First-principles data

1. clean Pd(111), surface Pd atom (bonded to 9 Pd, and to Cl of the adsorbate; level with the adsorbate-free surface's top heavy atom; one of 2 alike) beside reacted HCl (split into Cl (on Pd) and H (on Pd)), coverage 0.95 per nm²: PBEsol ΔSCF on r²SCAN+rVV10 geometries (remark: other products may be lower) E$_{B}$(Pd 3d5/2) (E$_{F}$ = 0, calibrated to one experimental line) 335.01 eV, Pd 3d5/2 BE shift from the substrate signal -0.07 eV